Task: estimate the PET-OMat-S (machine-learned potential) result for orthorhombic intermetallic Nb11Mo [Cmmm] (remark: without LO-TO splitting).
Answer: highest-frequency Γ mode without LO–TO splitting 227 1/cm

Q: What does PET-OMat-S (machine-learned potential) give for tetragonal intermetallic UCd [P4/mmm] (remark: without LO-TO splitting)?
A: The highest-frequency Γ mode without LO–TO splitting is 133 1/cm.

Q: What does PET-OMAD-S (machine-learned potential) give for monoclinic intermetallic Ca2Pt2GaSn3 [Cm] (remark: without LO-TO splitting)?
A: The highest-frequency Γ mode without LO–TO splitting is 198 1/cm.

Task: estimate the PET-OMat-S (machine-learned potential) result for CoIrNiAl [Pmmm] (remark: without LO-TO splitting).
Answer: highest-frequency Γ mode without LO–TO splitting 336 1/cm

Q: What does MACE-MPA-0 (machine-learned potential) give for trigonal Th2ZrO6 (thorium zirconium oxide) [P-3m1] (remark: without LO-TO splitting)?
A: The highest-frequency Γ mode without LO–TO splitting is 592 1/cm.

Q: What does PET-OMat-S (machine-learned potential) give for monoclinic MnOsSi2 (manganese osmium silicide) [P2_1] (remark: without LO-TO splitting)?
A: The highest-frequency Γ mode without LO–TO splitting is 458 1/cm.

Q: What does HSE06 give for C15 Co2Zr [Fd-3m] (remark: without LO-TO splitting)?
A: The highest-frequency Γ mode without LO–TO splitting is 315 1/cm.

Task: estimate the PBEsol+D3 result for tetragonal ordered Zn0.5Cd0.5SiAs2 [I-4] (remark: without LO-TO splitting).
Answer: highest-frequency Γ mode without LO–TO splitting 405 1/cm

Q: What does PET-OMat-S (machine-learned potential) give for CsHg2TlTe4 [I222] (remark: without LO-TO splitting)?
A: The highest-frequency Γ mode without LO–TO splitting is 187 1/cm.

Task: estimate the PBEsol result for rhombohedral intermetallic TaRh [R-3m] (remark: without LO-TO splitting).
Answer: highest-frequency Γ mode without LO–TO splitting 191 1/cm

Task: estimate the MACE-MPA-0 (machine-learned potential) result for rhombohedral intermetallic Ir3Pb4 [R-3m] (remark: without LO-TO splitting).
Answer: highest-frequency Γ mode without LO–TO splitting 128 1/cm

Task: estimate the PBEsol result for FePdSe4 [P21/c] (remark: without LO-TO splitting).
Answer: highest-frequency Γ mode without LO–TO splitting 277 1/cm